Computed values

- Mg4Au3In in R-3m, (10-10) surface, 6.8 Å film: vdW-DF-C09 (remark: doubtful: the cells may differ in a second way, such as a distortion that only some of them made, so their differences needn't come from the stated change) work function 3.7 eV
- cupric molybdate-III(010) slab in P-1, 4.8 Å film: PBEsol+DMFT (remark: not the ground state) largest screened d-shell local moment in the paramagnetic phase 0.852 μB, maximum equal-time d-shell moment 0.946 μB
- cubic Mg-Ti-Ir-Ga compound MgTiIrGa in F-43m: DFT-PBEsol computed largest energy gap near the Fermi level 1.008 eV, computed gap between the highest occupied and lowest unoccupied levels 1.008 eV
- monoclinic Mg2Cu4SiGeSe3S5 in Cm: DFT (LDA) computed energy band gap 0.9 eV
- ScFeIrRh in F-43m, (110) surface, 6.5 Å film: DFT-r2SCAN surface energy γ 1.9 J m⁻²
- trigonal Pd-Au-Ni-Sn compound PdAuNiSn2 in P3m1, Sb_Sn (next to 3 Ni and 3 Pd), 1 in 12: AM05 mean density of states in a window of roughly ±0.4 eV centred on EF 0.394 states/eV per atom
- orthorhombic CuPtBiS3 (copper platinum bismuth sulfide) in P212121, (001) surface plane, 18.7 Å film: vdW-DF2 electron affinity (EA) 4.5 eV
- monoclinic Mg-Ag-Ga compound MgAg5Ga6(010) slab in C2/m, 13.2 Å film: HISS mean density of states in a window of roughly ±0.2 eV centred on EF 0.297 states/eV per atom
- rhombohedral caesium calcium iodide (CsCaI3) in R-3c, V_I^{×}, 30-atom cell: TM net spin magnetisation per cell 1 μB, maximum local spin moment 0.045 μB
- HfGeO4 in I41/a, (101) surface, 13.2 Å film: vdW-DF3-opt1 IP 6.4 eV
- trigonal SnGeSSe3 in P3m1: PBEsol+D3(BJ) computed gap between the highest occupied and lowest unoccupied levels 0.000 eV
- fergusonite yttrium orthoniobate, Pb_Nb, 1 in 4: AK13 net spin magnetisation per cell 1 μB, maximum local spin moment 0.204 μB
- monoclinic bismuth selenide iodide (BiSeI) in P21/m, free-standing 2D crystal, 3 layers: DFT (LDA) electron band mass 0.18 m_0
- cubic TiMnIrGe (titanium manganese iridium germanide) in F-43m: DFT-PBEsol (remark: without LO-TO splitting) highest phonon wavenumber at q = 0 (without LO–TO splitting) 251 1/cm
- monoclinic In5P4Sb in Cm: DFT-HSE06 computed smallest direct gap 0.724 eV
- Sc2Co3Ga in P63/mmc, (10-10) surface, 12.9 Å film: DFT-r2SCAN mean nearest-neighbor separation 2.520 Å, slab thickness between the outermost nuclei 11.48 Å, shortest interatomic contact 2.231 Å
- rhombohedral Cd3Mg2S4Te(11-20) slab in R3m, 8.3 Å film: DFT-PBEsol IP 5.8 eV
- LaCo2AsN in Cmcm, (100) surface, 5.6 Å film: DFT-r2SCAN work function 3.7 eV
- monoclinic Ba-Pt-Ga compound Ba3Pt7Ga2 in C2/m: DFT-r2SCAN formation enthalpy -0.9 eV per atom
- LaNi4Ge2 in I4/mcm, (101) surface, 13.1 Å film: DFT-PBEsol work function 3.8 eV
- rhombohedral Ba-Cu-Zn compound BaCuZn2 in R3m: HLE17 mean density of states in a window of roughly ±0.2 eV centred on EF 0.648 states/eV per atom, Fermi velocity averaged over the Fermi surface 5.016 10⁵ m/s
- Ga3AlPSb3 in Amm2, Si substituting for Sb (next to 4 Ga), 1 in 12: r²SCAN+SOC substitution energy 0.7 eV
- orthorhombic SrCa3Ge2 (strontium calcium germanide) in Pmc21, (010) surface plane, 9.0 Å film: DFT-HSE06 surface energy γ 0.6 J m⁻²
- orthorhombic TlFeBr3 (thallium iron bromide) in Pnma: PBEsol+SOC computed energy band gap 0.0 eV
- hexagonal CePdP (cerium palladium phosphide) in P63/mmc, (11-20) surface plane, 4.1 Å film: DFT-r2SCAN maximum local spin moment 0.932 μB
- HgZn2S2Se in P3m1, Ag substituting for Hg, 1 in 4: DFT-PBEsol substitution energy 0.7 eV
- monoclinic Sc3AsTe in P21/m: DFT-PBEsol mean density of states in a window of roughly ±0.2 eV centred on EF 0.842 states/eV per atom, G_VRH 40.85 GPa, isotropic Young's modulus in the Voigt–Reuss–Hill (VRH) scheme 104.2 GPa, ν_VRH 0.276, vL (polycrystal) 5.069 km s⁻¹, polycrystalline transverse sound velocity 2.821 km s⁻¹
- orthorhombic Ca-Ag-Ga compound Ca6AgGa5 in Cmmm: DFT (LDA) mean density of states in a window of roughly ±0.4 eV centred on EF 0.507 states/eV per atom
- W2Pt3Pd in Pmm2, neutral W vacancy (next to 4 Pd, 6 Pt and 2 W), 36-atom cell: DFT-PBEsol mean density of states in a window of roughly ±0.4 eV centred on EF 0.572 states/eV per atom
- rhombohedral Fe-Ni compound Fe4Ni(0001) slab in R-3m, 10.0 Å film: DFT-PBEsol (remark: doubtful) net magnetic moment μ 0.1 Bohr magnetons per atom
- tetragonal magnesium dicarbide (MgC2) in P42/mnm, Zr_Mg, 1 in 16: TPSSh computed largest energy gap near the Fermi level 2.319 eV, computed gap between the highest occupied and lowest unoccupied levels 0.655 eV
- tetragonal Y2BiO2 (yttrium bismuth oxide) in I4/mmm, Mg_Y, 1 in 10: DFT-HSE06 mean density of states in a window of roughly ±0.4 eV centred on EF 0.117 states/eV per atom